| formula | space group | case | method | remark | E_surf [J/m2] |
|---|---|---|---|---|---|
| Fr₂PtSb₂ | Cmcm | (0 1 0) face | r2SCAN+rVV10 | - | 0.24 |
| CuFe₂SnC₂O₄F₁₂ | C2/c | (1 1 0) face | r2SCAN+rVV10 | perhaps lowered by a distortion | 0.52 |
| HgCd₄S₅ | I4̄ | (1 3 0) face | r2SCAN+rVV10 | - | 0.65 |
| HgNi₆O₇ | P3̄m1 | (011̄6) face | r2SCAN+U | - | 1.18 |
| NaGeRuO5 | C2/c | (10-1) surface | r²SCAN | - | 1.04 |
| Ag2HgSnTe4 | I-42m | (211) surface | r2SCAN+rVV10 | - | 0.40 |
| KNaMn4As2Te2 | Amm2 | (104) surface | r2SCAN+rVV10 | - | 0.61 |
| Fe₅SiB₂ | I4/mcm | (1 1 4) face | r²SCAN | - | 2.48 |
| Ti₂TcO₆ | C2/m | (1 1 0) face | r²SCAN | - | 0.79 |
| Pb₂MgIrO₆ | C2/m | (1 1 1) face | r²SCAN | - | 0.91 |
| AgGaS₂ | I4/mcm | (3 0 1) face | r²SCAN | perhaps lowered by a distortion | 0.18 |
| ZnGe₂(NH₃)₂(CH₃)₂SeS₃ | P1 | (1 0 0) face | r²SCAN | may be polar | 0.19 |
| SmCo₂Be₂ | I4/mmm | (1 1 0) face | r²SCAN | perhaps lowered by a distortion | 1.62 |
| CrCoNiCuH₄ | I4̄m2 | (1 0 1) face | r²SCAN | - | 1.09 |
| KFeO₂ | R3 | (101̄1) face | r²SCAN | - | 0.59 |
| Li₂NiMo₃N₆ | P6₃22 | (112̄4) face | r²SCAN | - | 1.77 |
| CuAl3Te5 | P1 | (001) surface | r2SCAN+rVV10 | - | 0.47 |
| WRe₃C₂ | P3m1 | (101̄0) face | r²SCAN | - | 3.55 |
| Nb₄BeSi | P4/mcc | (1 0 1) face | r²SCAN | - | 2.67 |
| LiBe₄H₄(BH₄)₅ | I4̄ | (1 0 1) face | r²SCAN | - | 0.03 |
| Th₃AuAsSe | Imm2 | (0 1 0) face | r2SCAN+rVV10 | - | 1.15 |
| Ir2WO6 | P321 | (10-10) surface | r²SCAN | - | 1.91 |
| Zr₃Mn₃GaSn₄ | P6₃/mmc | (101̄0) face | r²SCAN | - | 1.27 |
| MgSb₂S₄ | Pnma | (1 0 3) face | r2SCAN+rVV10 | - | 0.43 |